DFT-HSE06 gives a neutral Si interstitial in La2Ni3ZnSi4 (P-4m2) (30-atom cell, from the pure elements) (remark: doubtful: it includes the strain energy of another functional's geometry) an energy of formation of 1.50 eV.
r2SCAN+D3(BJ)-ATM predicts that a neutral Zr-on-Zn antisite in Zr4ZnGa (P4/mcc) (24-atom cell, from the pure elements) (remark: doubtful: it includes the strain energy of another functional's geometry) has an energy of formation of 0.99 eV.
r2SCAN+SOC predicts that the neutral B_i defect in Pt3Au (R-3m) (36-atom cell, Pt-rich) (remark: doubtful: it includes the strain energy of another functional's geometry) has an energy of formation of -0.45 eV.
DFT-r2SCAN predicts that the neutral V_C defect (next to 6 Hf) in Hf4MoC3N2 (R-3m) (30-atom cell, from the pure elements) has an energy of formation of 2.72 eV.
r2SCAN+SOC gives the neutral H_i defect in Mg2TaPd9 (P4/mmm) (24-atom cell, from the pure elements) (remark: doubtful: it includes the strain energy of another functional's geometry) an energy of formation of -0.51 eV.
DFT-r2SCAN predicts that the neutral V_Al defect in YTaAl (P4/nmm) (24-atom cell, from the pure elements) has an energy of formation of 2.63 eV.
rev-vdW-DF2 gives a neutral Se-on-Sn antisite in HgSnSe (Cmme) (24-atom cell, from the pure elements) (remark: doubtful: the cell's symmetry or starting geometry may have kept it from a lower structure) an energy of formation of 1.74 eV.
DFT-r2SCAN gives the neutral Na_i defect in KNaTeBr6 (P312) (27-atom cell, from the pure elements) an energy of formation of -1.75 eV.
PET-OMat-S (machine-learned potential) predicts that a neutral As-on-Pd antisite in Sr3Pd2As3 (P21/m) (32-atom cell, from the pure elements) has an energy of formation of 0.93 eV.
SCAN+rVV10 gives a neutral Ti-on-Nb antisite in SrTi2Nb2O6 (P4/mmm) (44-atom cell, from the pure elements) (remark: doubtful: it includes the strain energy of another functional's geometry) an energy of formation of -0.90 eV.
MACE-MPA-0+D3(BJ) (machine-learned potential) predicts that a neutral Se vacancy (site 1 of 2) in a sheet of NbSe2I2 (30-atom cell, from the pure elements) has an energy of formation of 0.68 eV.
rVV10 predicts that the neutral V_Cl defect (site 2 of 3) in HMnCl3 (P-1) (30-atom cell, from the pure elements) (remark: not the ground state; doubtful: this method may have relaxed the cell to another structure than the given one) has an energy of formation of 3.65 eV.
DFT-HSE06 predicts that a neutral Mo vacancy in Mo3Cr (Pm-3n) (32-atom cell, Mo-rich) (remark: doubtful: it includes the strain energy of another functional's geometry) has an energy of formation of 3.91 eV.
AM05 predicts that a neutral Sb vacancy (next to 2 Al and 2 Ga) in Ga2AlSb3 (Cm) (36-atom cell, from the pure elements) (remark: doubtful: it includes the strain energy of another functional's geometry) has an energy of formation of 2.92 eV.
DFT-PBEsol gives a neutral As-on-Ge antisite (site 1 of 2) in La8Ge5As (I-4) (28-atom cell, from the pure elements) an energy of formation of -1.22 eV.
rVV10 gives the neutral V_Se defect (site 1 of 4) in Sn3PtS4Se4 (P1) (24-atom cell, from the pure elements) an energy of formation of 0.99 eV.